cubic KWO₃ in No. 221, along: 1 0 0 / DFT-r2SCAN / theoretical tensile strength along a cube axis: 33.7 GPa / elongation at peak tensile stress: 20 %